With HSE06, we obtain for monoclinic SnBaSiS4 (P21, no. 4) a theoretical minimum direct band gap of 2.91 eV.

With PBE, we obtain for tetragonal GaCuI4 (I-4, no. 82) a theoretical minimum direct band gap of 1.71 eV.

With HSE06, we obtain for trigonal AgCaBr3 (P-3m1, no. 164) a theoretical minimum direct band gap of 3.10 eV.

With r2SCANh, we obtain for HfW2O8 (C2/c) a theoretical minimum direct band gap of 4.87 eV, a theoretical E_g^SOC of 4.81 eV, a density of 8.00 g/cc and an energy relative to the most stable decomposition products of 31 meV atom⁻¹.

Calculations on monoclinic Al2Sr3P4 (C2/c, no. 15) with HSE06 yield a theoretical minimum direct band gap of 1.97 eV.

Calculations on monoclinic InBiCs2Cl6 (C2/m, no. 12) with HSEsol yield a theoretical minimum direct band gap of 2.22 eV, a density of 3.79 g/cc and an energy relative to the most stable decomposition products of 81 meV atom⁻¹.

With HSE06, we obtain for rhombohedral LaNaS2 (R3m, no. 160) a theoretical minimum direct band gap of 3.64 eV.

Calculations on orthorhombic BaKSb (Pnma, no. 62) with HSE06 yield a theoretical minimum direct band gap of 1.46 eV.